Calculated properties

We ran ωB97X-D3(BJ) on the reactant adduct in the vapor-phase ligand-exchange step W(CH₃)₆ + Zn(C₂H₅)₂ → W(C₂H₅)(CH₃)₅ + Zn(C₂H₅)(CH₃) (singlet) and found that its W-C internuclear distance for the bond broken in going from reactants to products is 2.14 Å, its W-C MBO (bond broken on reaction) is 1.08, its Zn-C internuclear distance for the bond broken in going from reactants to products is 1.96 Å, its Zn-C MBO (bond broken on reaction) is 0.95, its separation of the tungsten and carbon atoms between which the reaction forms a bond is 4.06 Å and its MBO of the W–C bond that forms in the reaction is 0.03.
We ran ωB97X-D3(BJ) on the gas-phase formation of W(CH₃)F₅ and In(CH₃)₂F from WF₆ and In(CH₃)₃ via ligand exchange and found that its d(W–C) of the new bond in the first product is 2.11 Å, its Mayer bond order of the first product's new tungsten–carbon bond is 1.09, its q_W (Hirshfeld, product 1) is 0.93 e, its r(In–F) for the bond formed in the second product is 1.98 Å, its Mayer bond order (MBO) of the newly formed In–F bond in the second product is 0.78 and its Hirshfeld charge at the In center of the second product is 0.68 e.